tetragonal HgTi2OTe2 (space group P4/mmm); r2SCAN meta-GGA; crystallographic density D_x 6.31 g/cm^3; E_hull (compound itself excluded from the hull) 24 meV atom⁻¹; cohesive energy (E_coh) 4.23 eV/atom; DOS at E_F 0.03 per eV per atom
rhombohedral Ba13W10O39 (space group R-3m); r2SCAN meta-GGA; heat of formation -2.81 eV/atom